Within r2SCAN, Ti_Co at the Σ9 (221)[1-10] STGB in fluorite-structured CoSi<sub>2</sub> (1 solute atom per 1.27 nm²) (remark: not checked against measurements; the solute relaxes over 1 Å off that site) is found to have a segregation energy from its most stable form, off the lattice sites beside an empty Co site, in bulk CoSi2 (negative if bound) (most stable site) of -2.04 eV.
Zr substituting for Co at the coincidence interface of Si-terminated CoSi2(111) with Ta-terminated WC-type TaN(0001) (substituting on the most open Co site, one solute atom per 0.86 nm², matched at 7:12 surface cells, rotated by 10.9°, TaN strained by -2.2% and -2.2%) was studied in r2SCAN (remark: not checked against measurements; an idealized interface, with no sites tried inside the TaN), where its segregation energy from its most stable form, off the lattice sites beside an empty Co site, in bulk CoSi2 (negative if bound) equals -1.81 eV.